DFT results

Calculations on Rh replacing Ti (Rh(Ti)) in rutile TiO₂ (charge +1, spin 1, about Cs symmetry, nucleus: O with 1 Rh at 1.82 Å and 2 Ti at 2.15 to 2.16 Å, 1.82 Å from the atom with the most spin) with r2SCAN on HSE06 geometries (remark: in a test radical the isotropic part was over 25% off the all-electron value) yield an isotropic ¹⁷O hyperfine coupling a of -22.1 MHz and an axial ¹⁷O hyperfine coupling b (A∥ = a + 2b) of -16.9 MHz.

Calculations on a pair made of Hf replacing Al and C replacing Al (Hf(Al)–C(Al)) in alpha-Al₂O₃ (R3̄c) (charge +1, spin 1/2, about C3 symmetry, nucleus: O with 1 C at 1.39 Å and 3 Al at 1.96 to 2.21 Å, 1.39 Å from the atom with the most spin, mean of 3 alike) with PBEsol on HSE06 geometries (remark: this charge is never the stable one) yield an isotropic ¹⁷O hyperfine coupling a of -32.1 MHz, an axial ¹⁷O hyperfine coupling b (A∥ = a + 2b) of -12.3 MHz, a quadrupole coupling eQVzz/h of ¹⁷O of -8.70 MHz and a net spin on the atom (in its Voronoi cell) of 0.070 electrons.

Calculations on Ni on Ge's site in rutile GeO2 (P42/mnm) (charge -2, spin 1, about D2h symmetry, nucleus: O with 3 Ge at 1.86 to 1.90 Å, 4.38 Å from the atom with the most spin, mean of 2 alike) with r2SCAN on HSE06 geometries (remark: in a test radical the isotropic part was over 25% off the all-electron value) yield an isotropic ¹⁷O hyperfine coupling a of -6.15 MHz and an axial ¹⁷O hyperfine coupling b (A∥ = a + 2b) of -0.40 MHz.

Calculations on Ta on Hf's site in HfZrO4 (Pc) (polar orthorhombic phase, Hf and Zr in alternate (001) planes, charge 0, spin 1/2, about C1 symmetry, nucleus: O with 1 Hf at 2.12 Å, 2 Zr at 2.15 to 2.24 Å and 1 Ta at 2.23 Å, 2.23 Å from the atom with the most spin) with PBEsol on HSE06 geometries yield an isotropic ¹⁷O hyperfine coupling a of 0.91 MHz, an axial ¹⁷O hyperfine coupling b (A∥ = a + 2b) of -3.02 MHz, a quadrupole coupling eQVzz/h of ¹⁷O of 0.79 MHz and a net spin on the atom (in its Voronoi cell) of 0.035 electrons.

With DD-PBE0 on HSE06 geometries, we obtain for a pair made of N replacing O and C replacing O (N(O)–C(O)) in baddeleyite (ZrO₂) (charge +2, spin 1/2, on the O site with 3 Zr at a mean 2.09 Å and the O site with 3 Zr at a mean 2.09 Å, about C1 symmetry, nucleus: O with 4 Zr at 2.09 to 2.32 Å, 4.09 Å from the atom with the most spin) an isotropic ¹⁷O hyperfine coupling a of -7.80 MHz, an axial ¹⁷O hyperfine coupling b (A∥ = a + 2b) of -2.70 MHz, a quadrupole coupling eQVzz/h of ¹⁷O of 0.72 MHz and a net spin on the atom (in its Voronoi cell) of 0.020 electrons.

Calculations on vanadium replacing Hf in HfSiO₄ (I4₁/amd) (charge -2, spin 3/2, about C2v symmetry, nucleus: O with 1 Si at 1.60 Å, 1 Hf at 2.16 Å and 1 V at 2.22 Å, 2.22 Å from the atom with the most spin, mean of 2 alike) with r2SCAN on HSE06 geometries (remark: in a test radical the isotropic part was over 25% off the all-electron value) yield an isotropic ¹⁷O hyperfine coupling a of -7.70 MHz and an axial ¹⁷O hyperfine coupling b (A∥ = a + 2b) of -0.63 MHz.

With HSE06, we obtain for Bi replacing Hf (Bi(Hf)) in monoclinic HfO₂ (P2₁/c) (charge 0, spin 1/2, about C1 symmetry, nucleus: O with 3 Hf at 2.11 to 2.24 Å and 1 Bi at 2.33 Å, 2.33 Å from the atom with the most spin) (remark: this charge is never the stable one) an isotropic ¹⁷O hyperfine coupling a of -30.8 MHz, an axial ¹⁷O hyperfine coupling b (A∥ = a + 2b) of -10.7 MHz, a quadrupole coupling eQVzz/h of ¹⁷O of -1.96 MHz, a field-gradient asymmetry η of 0.20, a net spin on the atom (in its Voronoi cell) of 0.067 electrons and a net s spin on the atom (in its PAW sphere) of 0.004 electrons.

Calculations on B on Mg's site next to F on O's site in MgO (Fm-3m) (charge +1, spin 1/2, about Cs symmetry, nucleus: O with 6 Mg at 2.10 to 2.12 Å, 3.0 Å from the atom with the most spin) with PBEsol on HSE06 geometries yield an isotropic ¹⁷O hyperfine coupling a of -14.8 MHz, an axial ¹⁷O hyperfine coupling b (A∥ = a + 2b) of -0.40 MHz, a quadrupole coupling eQVzz/h of ¹⁷O of 0.34 MHz and a net spin on the atom (in its Voronoi cell) of 0.004 electrons.

With HSE06, we obtain for Tc on Sn's site in rutile SnO2 (P42/mnm) (charge 0, spin 3/2, about D2h symmetry, nucleus: O with 3 Sn at 2.06 Å, 4.26 Å from the atom with the most spin, mean of 8 alike) an isotropic ¹⁷O hyperfine coupling a of -0.55 MHz, an axial ¹⁷O hyperfine coupling b (A∥ = a + 2b) of -0.20 MHz, a quadrupole coupling eQVzz/h of ¹⁷O of 6.67 MHz, a field-gradient asymmetry η of 0.10, a net spin on the atom (in its Voronoi cell) of 0.002 electrons and a net p spin on the atom (in its PAW sphere) of 0.001 electrons.

Calculations on Ag replacing Ga (Ag(Ga)) in beta-Ga₂O₃ (charge -1, spin 1/2, on the Ga site with 6 O at a mean 2.00 Å, about C1 symmetry, nucleus: O with 3 Ga at 1.85 to 2.04 Å and 1 Ag at 2.25 Å, 2.25 Å from the atom with the most spin) with r2SCAN on HSE06 geometries (remark: in a test radical the isotropic part was over 25% off the all-electron value) yield an isotropic ¹⁷O hyperfine coupling a of -39.9 MHz and an axial ¹⁷O hyperfine coupling b (A∥ = a + 2b) of -14.3 MHz.

Calculations on vanadium replacing Si in sinoite (Si₂N₂O) (charge 0, spin 1/2, about C1 symmetry, nucleus: O with 1 Si at 1.62 Å and 1 V at 1.75 Å, 1.75 Å from the atom with the most spin) with PBEsol on HSE06 geometries yield an isotropic ¹⁷O hyperfine coupling a of 5.20 MHz, an axial ¹⁷O hyperfine coupling b (A∥ = a + 2b) of -3.07 MHz, a quadrupole coupling eQVzz/h of ¹⁷O of -2.74 MHz and a net spin on the atom (in its Voronoi cell) of 0.011 electrons.

With PBEsol on HSE06 geometries, we obtain for Si on La's site next to a vacancy of La in hexagonal La2O3 (P-3m1) (charge -1, spin 1/2, about C1 symmetry, nucleus: O with 1 O at 2.40 Å and 4 La at 2.48 to 3.04 Å, with the most spin) (remark: this charge is never the stable one) an isotropic ¹⁷O hyperfine coupling a of -23.9 MHz, an axial ¹⁷O hyperfine coupling b (A∥ = a + 2b) of -88.4 MHz, a quadrupole coupling eQVzz/h of ¹⁷O of -9.88 MHz and a net spin on the atom (in its Voronoi cell) of 0.614 electrons.

Calculations on an oxygen divacancy (Va(O)–Va(O)) in zircon-type ZrSiO₄ (charge -1, spin 1/2, about C2 symmetry, nucleus: O with 1 Si at 1.61 Å and 2 Zr at 2.21 to 2.24 Å, 2.24 Å from the atom with the most spin, mean of 2 alike) with r2SCAN on HSE06 geometries (remark: this charge is never the stable one; in a test radical the isotropic part was over 25% off the all-electron value) yield an isotropic ¹⁷O hyperfine coupling a of -0.17 MHz and an axial ¹⁷O hyperfine coupling b (A∥ = a + 2b) of -1.49 MHz.

With HSE06, we obtain for a pair made of Na replacing Zn and Li replacing Zn (Na(Zn)–Li(Zn)) in ZnO (charge -1, spin 1/2, about C1 symmetry, nucleus: O with 4 Zn at 1.95 to 1.99 Å, 3.0 Å from the atom with the most spin) an isotropic ¹⁷O hyperfine coupling a of -2.00 MHz, an axial ¹⁷O hyperfine coupling b (A∥ = a + 2b) of -4.49 MHz, a quadrupole coupling eQVzz/h of ¹⁷O of -0.41 MHz, a field-gradient asymmetry η of 0.44, a net spin on the atom (in its Voronoi cell) of 0.023 electrons and a net p spin on the atom (in its PAW sphere) of 0.022 electrons.

With DD-PBE0 on HSE06 geometries, we obtain for Mg on Zn's site next to W on In's site in InGaZnO4 (P2/m) (Ga and Zn ordered in rows, charge +2, spin 1/2, on the In site with 6 O at a mean 2.19 Å, about C1 symmetry, nucleus: O with 1 W at 2.01 Å, 1 Zn at 2.06 Å and 2 In at 2.22 to 2.24 Å, 2.01 Å from the atom with the most spin, the lower in isotropic coupling's size of 2 such) (remark: sensitive to the k-mesh) an isotropic ¹⁷O hyperfine coupling a of -3.44 MHz, an axial ¹⁷O hyperfine coupling b (A∥ = a + 2b) of -5.16 MHz, a quadrupole coupling eQVzz/h of ¹⁷O of -0.98 MHz and a net spin on the atom (in its Voronoi cell) of 0.042 electrons.

With PBEsol on HSE06 geometries, we obtain for Pd replacing In (Pd(In)) in bixbyite In₂O₃ (Ia3̄) (charge 0, spin 1/2, on the In site with 6 O at a mean 2.18 Å, about Ci symmetry, nucleus: O with 3 In at 2.11 to 2.18 Å and 1 Pd at 2.27 Å, 2.27 Å from the atom with the most spin, mean of 2 alike) an isotropic ¹⁷O hyperfine coupling a of -67.6 MHz, an axial ¹⁷O hyperfine coupling b (A∥ = a + 2b) of -22.1 MHz, a quadrupole coupling eQVzz/h of ¹⁷O of 1.51 MHz and a net spin on the atom (in its Voronoi cell) of 0.149 electrons.